Within DFT (PBEsol), the band of the rock of SiH3 bonded to O (2 modes per cell) at the reacting site after the step O-H* + SiH3(NiPr2) → O-SiH3* + HNiPr2 on (101)-oriented alpha-cristobalite SiO2 with 4.9 Q3 Si-OH surface sites per nm² (slab model with a cell area of 1.6 nm²) (remark: not checked against measurements; another conformer than in r2SCAN+rVV10; the product may have lower forms; less sure, as it couples to atoms that were held) is found to have an infrared intensity (per cell, field normal to the surface) of 11 km/mol.